Computed values

Q: What does r²SCAN+rVV10 give for Sr8AuN2 [C2/m]?
A: The volume per atom is 43 Å3/atom.